DFT results

| formula | space group | functional | remark | highest-frequency Γ mode without LO–TO splitting [1/cm] |
|---|---|---|---|---|
| zirconium vanadium nickel silicide ZrVNiSi3 | Amm2, No. 38 | HSE06 hybrid DFT | without LO-TO splitting | 416 |
| Ir5Ru3 intermetallic | P4/mmm, No. 123 | SevenNet-l3i5 (machine-learned potential) | without LO-TO splitting | 235 |